First-principles data

Task: estimate the PET-MAD-S 1.6 (machine-learned potential) result for FrGaTe2 (P63/mmc).
Answer: min. optical phonon freq. at Γ (imag. as negative) 25.04 1/cm